DFT results

With r2SCAN, we obtain for Ta4FeGe3 (space group I4/mcm, #140) a Bader volume averaged over Ta sites of 15.4 Å3, a Bader volume averaged over Fe sites of 12.4 Å3 and a Bader volume averaged over Ge sites of 17.2 Å3. With r2SCAN, we obtain for V3ZnN (space group Cmcm, #63) a Bader volume averaged over V sites of 11.0 Å3, a Bader volume averaged over Zn sites of 16.2 Å3 and a Bader volume averaged over N sites of 9.6 Å3. With r²SCAN+rVV10, we obtain for C14H12CdN4OS2 (space group C2/c) a Bader volume averaged over Cd sites of 15.6 Å3, a Bader volume averaged over C sites of 10.7 Å3, a Bader volume averaged over O sites of 13.9 Å3, a Bader volume averaged over N sites of 16.4 Å3, a Bader volume averaged over H sites of 5.5 Å3 and a Bader volume averaged over S sites of 29.3 Å3. With r2SCAN, we obtain for Pd3BiSb (space group C2/m) a Bader volume averaged over Pd sites of 17.6 Å3, a Bader volume averaged over Bi sites of 24.4 Å3 and a Bader volume averaged over Sb sites of 20.6 Å3. With r²SCAN+rVV10, we obtain for C16H13BrFN3O2S (space group P-1, #2) a Bader volume averaged over C sites of 9.7 Å3, a Bader volume averaged over H sites of 6.4 Å3, a Bader volume averaged over O sites of 18.8 Å3, a Bader volume averaged over N sites of 13.4 Å3, a Bader volume averaged over S sites of 5.6 Å3 and a Bader volume averaged over Br sites of 38.1 Å3. With r2SCAN, we obtain for YPd2Ga3 (space group P6/mmm, #191) a Bader volume averaged over Y sites of 16.0 Å3, a Bader volume averaged over Pd sites of 19.1 Å3 and a Bader volume averaged over Ga sites of 16.5 Å3. With r²SCAN+rVV10, we obtain for Sr2EuSe3 (space group P-3m1, #164) a Bader volume averaged over Sr sites of 19.4 Å3, a Bader volume averaged over Eu sites of 21.0 Å3 and a Bader volume averaged over Se sites of 39.5 Å3. Calculations on MgCuBi (space group P63mc) with r2SCAN yield a Bader volume averaged over Mg sites of 7.2 Å3, a Bader volume averaged over Cu sites of 19.9 Å3 and a Bader volume averaged over Bi sites of 36.9 Å3. Calculations on Sc4Cu2AgAl (space group R-3m) with r2SCAN yield a Bader volume averaged over Sc sites of 12.0 Å3, a Bader volume averaged over Cu sites of 23.1 Å3, a Bader volume averaged over Ag sites of 28.0 Å3 and a Bader volume averaged over Al sites of 25.1 Å3. Calculations on La6Si2Bi (space group Immm, #71) with r2SCAN yield a Bader volume averaged over La sites of 29.9 Å3, a Bader volume averaged over Si sites of 28.8 Å3 and a Bader volume averaged over Bi sites of 45.4 Å3. With r2SCAN, we obtain for Ho3Ir2Ge3 (space group Cmcm, #63) a Bader volume averaged over Ho sites of 16.1 Å3, a Bader volume averaged over Ir sites of 24.4 Å3 and a Bader volume averaged over Ge sites of 20.2 Å3. With r²SCAN+rVV10, we obtain for La6Sb2As3Se (space group C2/m, #12) a Bader volume averaged over La sites of 23.6 Å3, a Bader volume averaged over Sb sites of 42.6 Å3, a Bader volume averaged over As sites of 36.3 Å3 and a Bader volume averaged over Se sites of 35.9 Å3. With r2SCAN, we obtain for ScRuRhSi2 (space group I-4m2, #119) a Bader volume averaged over Sc sites of 11.5 Å3, a Bader volume averaged over Ru sites of 19.8 Å3, a Bader volume averaged over Rh sites of 19.5 Å3 and a Bader volume averaged over Si sites of 13.5 Å3. With r²SCAN+rVV10, we obtain for RbTlCu2Cl4 (space group I222, #23) a Bader volume averaged over Rb sites of 25.4 Å3, a Bader volume averaged over Tl sites of 29.5 Å3, a Bader volume averaged over Cu sites of 18.6 Å3 and a Bader volume averaged over Cl sites of 29.9 Å3. With r2SCAN, we obtain for Li2Ba3TaO6 (space group P-3m1, #164) a Bader volume averaged over Li sites of 3.6 Å3, a Bader volume averaged over Ba sites of 31.4 Å3, a Bader volume averaged over Ta sites of 8.8 Å3 and a Bader volume averaged over O sites of 15.9 Å3. Calculations on W3Mo5 (space group Im-3m, #229) with r2SCAN yield a Bader volume averaged over W sites of 16.7 Å3 and a Bader volume averaged over Mo sites of 15.2 Å3. With r2SCAN, we obtain for Ca3Mg5Si8O24 (space group P1) a Bader volume averaged over Ca sites of 11.5 Å3, a Bader volume averaged over Mg sites of 4.8 Å3, a Bader volume averaged over Si sites of 2.8 Å3 and a Bader volume averaged over O sites of 14.8 Å3. With r²SCAN+rVV10, we obtain for C8H20S2Si2 (space group P-1, #2) a Bader volume averaged over Si sites of 4.6 Å3, a Bader volume averaged over C sites of 13.4 Å3, a Bader volume averaged over H sites of 7.0 Å3 and a Bader volume averaged over S sites of 26.8 Å3. Calculations on YRh (space group Cmcm) with r2SCAN yield a Bader volume averaged over Y sites of 15.6 Å3 and a Bader volume averaged over Rh sites of 26.5 Å3. Calculations on CsAlThS4 (space group P21/m, #11) with r²SCAN+rVV10 yield a Bader volume averaged over Cs sites of 38.4 Å3, a Bader volume averaged over Al sites of 4.8 Å3, a Bader volume averaged over Th sites of 20.8 Å3 and a Bader volume averaged over S sites of 32.5 Å3. With r²SCAN+U, we obtain for BaMn2Ru4O11 (space group C2/c, #15) a Bader volume averaged over Ba sites of 21.8 Å3, a Bader volume averaged over Mn sites of 9.0 Å3, a Bader volume averaged over Ru sites of 11.0 Å3 and a Bader volume averaged over O sites of 11.2 Å3. With r2SCAN, we obtain for Ni3Bi2S2 (space group R-3m, #166) a Bader volume averaged over Ni sites of 12.4 Å3, a Bader volume averaged over Bi sites of 24.2 Å3 and a Bader volume averaged over S sites of 20.2 Å3. With r2SCAN, we obtain for NaMnS2 (space group Pmn21, #31) a Bader volume averaged over Na sites of 9.1 Å3, a Bader volume averaged over Mn sites of 10.7 Å3 and a Bader volume averaged over S sites of 28.1 Å3. Calculations on Hf4Ni2Ga5 (space group P2/m, #10) with r2SCAN yield a Bader volume averaged over Hf sites of 14.6 Å3, a Bader volume averaged over Ni sites of 15.5 Å3 and a Bader volume averaged over Ga sites of 19.1 Å3.